Calculated properties

KAlSeTe [Fmmm], Pb replacing Al, 1/8 substitution by PBE (remark: doubtful) → M_tot per cell 0.327 μ_B, maximum local spin moment 0.039 μ_B
ordered In0.5Ga0.5N [P3m1], C replacing N (next to 4 Ga), (0001) biaxial strain ε∥ = +2.4% (ordered-cell indexing), 6.25% C by HSEsol (remark: doubtful) → M_tot per cell 0.000 μ_B, maximum local spin moment 0.000 μ_B
HgZn2S2Se [P3m1], Al replacing Hg (next to 1 S and 3 Se), 16.7% Al-doped by WC (remark: doubtful) → M_tot per cell 0.000 μ_B, maximum local spin moment 0.000 μ_B
Ge2SiN4 [Cc], Ga replacing Ge (site 1 of 2), 1/8 substitution by PBEsol → M_tot per cell 0.999 μ_B, maximum local spin moment 0.090 μ_B
CrHfCN [Cm], Ge substituting for C, 1 in 8 by PBE → M_tot per cell 1.982 μ_B, maximum local spin moment 1.938 μ_B
ordered Ga0.2Al0.8N [Imm2], C replacing N (next to 2 Al and 2 Ga), 20% C-doped by PBEsol (remark: doubtful) → M_tot per cell 0.450 μ_B, maximum local spin moment 0.133 μ_B
CsIO3 [R3m], P substituting for O, 1 in 27 by PBE+D3(BJ) → M_tot per cell 1 μ_B, maximum local spin moment 0.357 μ_B
ordered In0.5Al0.5Sb [P-4m2], neutral In vacancy, 32 atoms per supercell by PBEsol (remark: doubtful) → M_tot per cell 0.353 μ_B, maximum local spin moment 0.022 μ_B
Al5PAs4 [R3m], S substituting for P, 1 in 4 by RPBE (remark: doubtful) → M_tot per cell 0.254 μ_B, maximum local spin moment 0.010 μ_B
HfZr3O8 [Pmm2], F substituting for O (site 6 of 6), 6.25% F by AM05 (remark: doubtful) → M_tot per cell 0.050 μ_B, maximum local spin moment 0.008 μ_B
ordered In0.5Ga0.5AlO3 [R3], Pb replacing Al (site 2 of 2), 1/8 substitution by PBE → M_tot per cell 0.926 μ_B, maximum local spin moment 0.232 μ_B
YSc2InN4 [R-3m], neutral In vacancy, 32 atoms per supercell by r2SCAN (remark: doubtful) → M_tot per cell 0.983 μ_B
CrReO4 [P-43m], N replacing O, 12.5% N-doped by optB88-vdW → M_tot per cell 9 μ_B, maximum local spin moment 3.810 μ_B
CuHFCl [R3m], Pb substituting for Cu, under -1% of biaxial strain in the (0001) plane (on the ordered crystal's own axes), 1 in 8 by PBEsol+D3 (remark: doubtful: the moment doesn't fit the electron count, so bands are partly filled on this k-mesh) → M_tot per cell 0.778 μ_B, maximum local spin moment 0.145 μ_B
BaSi6N8 [Imm2], C replacing N (site 3 of 3), 1/16 substitution by AM05 → M_tot per cell 0.999 μ_B, maximum local spin moment 0.329 μ_B
VOF [R-3m], Ti replacing vanadium, 1/8 substitution by PBEsol+U → M_tot per cell 15 μ_B, maximum local spin moment 1.975 μ_B
HfSSe, I replacing S in a sheet, 14.3% I-doped by PBE (remark: doubtful) → M_tot per cell 0.000 μ_B, maximum local spin moment 0.000 μ_B
ordered Ge1.5Si1.5N4 [R3], neutral Ge vacancy, 28 atoms per supercell by TPSS → M_tot per cell 4 μ_B, maximum local spin moment 0.530 μ_B
ordered Ge0.5Si0.5O2 [C2221], neutral Si vacancy, 24 atoms per supercell by PBE → M_tot per cell 4 μ_B
In2GaAl3N6 [Cm], neutral N vacancy (next to 3 Al and 1 In), 36 atoms per supercell by r2SCAN (remark: doubtful) → M_tot per cell 0.481 μ_B, maximum local spin moment 0.015 μ_B
matlockite-type SrFCl [P4/nmm], O substituting for F, 25% O by PBEsol+SOC → M_tot per cell 0.999 μ_B, maximum local spin moment 0.744 μ_B
ordered ZnGe0.5Si0.5N2 [Pc], neutral Si vacancy, 32 atoms per supercell by mBJ → M_tot per cell 4 μ_B, maximum local spin moment 0.599 μ_B
ordered W0.5Mo0.5S2, vanadium replacing Mo in a sheet, biaxial strain ε∥ = +2%, V doping level 25% by PBEsol+U (remark: doubtful: the moment doesn't fit the electron count, so bands are partly filled on this k-mesh) → M_tot per cell 0.859 μ_B, maximum local spin moment 0.886 μ_B
PdF4 [I41md], Co replacing Pd, 1/6 substitution by BLYP → M_tot per cell 1 μ_B, maximum local spin moment 0.654 μ_B
CuCrS2 [R3m], neutral Cu vacancy, 28 atoms per supercell by r2SCAN (remark: doubtful: the moment doesn't fit the electron count, so bands are partly filled on this k-mesh) → M_tot per cell 20.15 μ_B, maximum local spin moment 3.050 μ_B
Cs4AgAu3O4 [Fmm2], Co substituting for Au (site 1 of 2), 1 in 9 by PBEsol → M_tot per cell 2 μ_B, maximum local spin moment 1.596 μ_B
Na4AgCl5 [C2/m], S substituting for Cl (site 3 of 3), 1 in 15 by r2SCAN → M_tot per cell 0.999 μ_B, maximum local spin moment 0.229 μ_B
Ba2AlTaO6 [Fm-3m], Hf replacing Al, 1/4 substitution by HSE06+D3(BJ) (remark: doubtful) → M_tot per cell 0.500 μ_B, maximum local spin moment 0.050 μ_B
MgGaAlO4 [Imma], Sb substituting for Mg, 1 in 4 by PBE → M_tot per cell 0.963 μ_B, maximum local spin moment 0.262 μ_B
Ni [Fm-3m], substitutional Fe dopant, 1/27 substitution by PBEsol (remark: doubtful) → M_tot per cell 19.2 μ_B
In8O11N [P1], pair in the far arrangement by r2SCAN+rVV10 → M_tot per cell 2 μ_B, maximum local spin moment 0.668 μ_B
ordered Al0.25In0.75Se, Sn replacing In (site 2 of 3) in a sheet, 1/9 substitution by PBEsol → M_tot per cell 1 μ_B, maximum local spin moment 0.103 μ_B